{"formula": "CaCo3Cu5", "sg": "P3m1", "xc": "r²SCAN", "density [g/cm³]": 7.40, "energy above competing phases [meV/atom]": 38, "cohesive energy [eV/atom]": 4.01, "states at Fermi level [per eV per atom]": 0.44}
{"formula": "PdTiO2", "sg": "Pm", "xc": "r2SCAN+U", "density [g/cm³]": 6.29, "energy above competing phases [meV/atom]": 119, "states at Fermi level [per eV per atom]": 0.43}
{"formula": "BiPdO3", "sg": "C2/c", "xc": "r2SCAN+U+rVV10", "density [g/cm³]": 9.42}
{"formula": "MgSi5", "sg": "P4/nmm", "xc": "r²SCAN", "density [g/cm³]": 2.63, "energy above competing phases [meV/atom]": 364, "cohesive energy [eV/atom]": 3.86, "states at Fermi level [per eV per atom]": 0.44}
{"formula": "ZnHfN2", "sg": "Pna2_1", "xc": "r²SCAN", "density [g/cm³]": 8.44, "cohesive energy [eV/atom]": 5.47}
{"formula": "Hg4Po3Te", "sg": "P3_121", "xc": "r2SCAN+rVV10", "density [g/cm³]": 9.97, "energy above competing phases [meV/atom]": 4, "cohesive energy [eV/atom]": 1.67}
{"formula": "Mn3Ge2Sb8", "sg": "R-3", "xc": "r²SCAN", "density [g/cm³]": 6.30, "energy above competing phases [meV/atom]": 96, "cohesive energy [eV/atom]": 2.92, "states at Fermi level [per eV per atom]": 0.23}
{"formula": "Sc3AsSe6", "sg": "P-1", "xc": "r2SCAN+rVV10", "density [g/cm³]": 4.63, "energy above competing phases [meV/atom]": 5, "cohesive energy [eV/atom]": 4.70}
{"formula": "Y2ZnTi2S7", "sg": "C2/m", "xc": "r²SCAN", "density [g/cm³]": 4.08, "cohesive energy [eV/atom]": 5.05}
{"formula": "CoSbO4", "sg": "P2_1/c", "xc": "r2SCAN+U", "density [g/cm³]": 6.25}
{"formula": "CuMgMnPtSe4", "sg": "R3m", "xc": "r2SCAN+rVV10", "density [g/cm³]": 6.89, "energy above competing phases [meV/atom]": 72, "cohesive energy [eV/atom]": 3.99, "states at Fermi level [per eV per atom]": 0.26}
{"formula": "Cu(SCN)2", "sg": "P-1", "xc": "rev-vdW-DF2", "density [g/cm³]": 2.51, "energy above competing phases [meV/atom]": 363, "states at Fermi level [per eV per atom]": 0.24, "experiment": "density = 2.356 g/cm³"}